DFT results

monoclinic Al₂GaS₃ (space group C2/m, No. 12) by rev-vdW-DF2 → electron effective mass m* 0.64 m_0
orthorhombic B₆NP₅ (space group Pmm2, No. 25), +3% biaxial strain in the (001) plane by TASK → electron effective mass m* 0.33 m_0
O1-nickel dioxide, +3% uniaxial strain along [0001] by rVV10 (remark: doubtful: it relaxed to a cell whose proportions differ from the given one's by over 8%) → electron effective mass m* 0.79 m_0
tetragonal Ba₂La₂O₅ (space group P4/mmm, No. 123) by r2SCAN → electron effective mass m* 0.45 m_0